{"formula": "silver titanium sulfide (AgTiS2)", "sg": "P6_3/mmc", "case": "(10-11) facet", "xc": "PBEsol", "surface energy [J/m²]": 0.56}
{"formula": "RbHg2AlTe4", "sg": "P3121", "case": "(0001) surface", "xc": "r2SCAN", "remark": "may be polar", "surface energy [J/m²]": 0.30}
{"formula": "yttrium titanium tantalum oxide (YTiTaO6)", "sg": "Cm", "case": "(10-1) facet", "xc": "r2SCAN", "surface energy [J/m²]": 0.91}
{"formula": "tantalum nitride (TaN)", "sg": "P-62m", "case": "(11-20) facet", "xc": "r2SCAN", "surface energy [J/m²]": 2.90}